Calculated properties

formula  space group  system  theory  remark  solution energy relative to the elemental solute [eV]
La2BiO2  I4/mmm  dilute S solute  r²SCAN  it replaces Bi; with a chemical potential of -1.52 eV for the replaced atom  -2.79